Mo3W4 (I4/mmm) by LDA (remark: doubtful) → density of states within about 0.2 eV of the Fermi level 0.491 states/eV per atom
AlGaInP3 (Cm) by PET-MAD-S 1.6 (machine-learned potential) → formation energy -0.5 eV per atom
A15 V3Si (Pm-3n), Hf substituting for V, 1 in 24 by GGA-PBEsol → density of states within about 0.4 eV of the Fermi level 1.231 states/eV per atom
ordered Sn0.5Si0.5O2 (Cmmm), Bi substituting for Sn (Bi(Sn)), substituted fraction x = 1/4 by PBE+D3 → substitution energy 3.2 eV
WMoNb2Ta2P6 (Amm2) by SevenNet-0 (machine-learned potential) → formation energy -0.8 eV per atom
AlAsN2O (Cc), (010) surface, 5.8 Å film by r²SCAN+D3(BJ)-ATM → theoretical smallest direct gap 2.240 eV
ordered Si1.5Ge0.5C (I-4m2), (100) surface, 8.1 Å thick film by GGA-PBEsol → work function 4.5 eV
ZnPtLa2Ge2 (P-6m2), neutral vacancy on the Ge sublattice (V(Ge)) (next to 3 Pt), 24-atom supercell, referenced to the pure elements by GGA-PBEsol → formation energy 2.6 eV
PtAl, (110) film, about 13 Å thick, with Mn for the outermost Al by GGA-PBE → work function 4.7 eV
ZrPCl (P3m1), freestanding sheet, layer number N = 1 by HSE06@PBE (remark: doubtful) → ionization energy 6.2 eV
B2AsSb (R3m), (11-20) surface, 8.9 Å thick film by rSCAN (remark: doubtful: it includes the strain energy of another functional's geometry) → surface energy 1.3 J/m²
InRbTe2 (I4/mcm) by r²SCAN → volume 37 Å³ per atom
ZrS2 (Pnma) by r²SCAN+D3(BJ)-ATM (remark: doubtful) → hole mass (harmonic mean over directions) 0.633 m_e
Sn4Au (C2/c), neutral N at an interstitial site (N(i)), 30-atom supercell, referenced to the pure elements by r²SCAN+SOC (remark: doubtful: it includes the strain energy of another functional's geometry) → formation energy 1.1 eV
ScIn3O6 (R3) by PW91 → volume 13 Å³ per atom
ZnAl2P2I2 (Fmm2) by PET-MAD-S 1.6+D3(BJ) (machine-learned potential) (remark: without LO-TO splitting) → highest zone-center phonon 462 cm⁻¹
NiRuGe2 (P21), (001) surface, 14.2 Å thick film by GGA-PBEsol → density of states within about 0.2 eV of the Fermi level 0.534 states/eV per atom
Ir2RuSc3P3 (Amm2), As substituting for P (As(P)) (next to 4 Ir, 2 Ru and 3 Sc), x_As = 16.7% by r²SCAN → density of states within about 0.4 eV of the Fermi level 0.417 states/eV per atom
Ni2MnSi, (110)-cut slab, ~8 Å thick, outermost Mn replaced by Fe by GGA-PBE → density of states within about 0.2 eV of the Fermi level 0.853 states/eV per atom, spin polarisation near the Fermi level -38.14 %, largest spin moment on one atom 3.286 μB
ordered Mg0.5Zn0.5O (P3m1) by r²SCAN+rVV10 (remark: doubtful: it includes the strain energy of another functional's geometry) → formation energy -2.3 eV per atom
PtTe (R-3m), (11-20) surface, 5.9 Å film by GGA-PBE → density of states within about 0.2 eV of the Fermi level 0.612 states/eV per atom
Ti3Se2O4 (C2), neutral vacancy on the O sublattice (V(O)) (site 2 of 3), 27-atom simulation cell by GGA-PBE → mean outward shift of the defect site's first shell of neighbours -0.213 Å, largest shift of a host atom 0.396 Å
GeO2 (Pa-3) by PBEsol+D3 (remark: doubtful: it includes the strain energy of another functional's geometry) → formation energy -1.6 eV per atom; vs expt.: GeO2 (phase not stated): formation enthalpy = -128.6 kcal/mol (298 K)
Ag2SrAs2 (P4/nmm), (100) surface, 11.0 Å thick film by LDA → work function 4.3 eV